Simulation summary

α-cristobalite SiO2(101) with a single-silanol density of 4.9 × 10^14 cm⁻², etch step (*NH)2(*O)SiF + H2O(g) → (*NH)(*O)SiF(OH) + *NH2 (H2O breaking the Si-N back bond; NH in place of two of the site's O neighbours), 1.63 nm² cell by r2SCAN+rVV10 => d(Si–O) of the new bond in the product 1.62 Å, d(N–H) of the new bond in the product 1.01 Å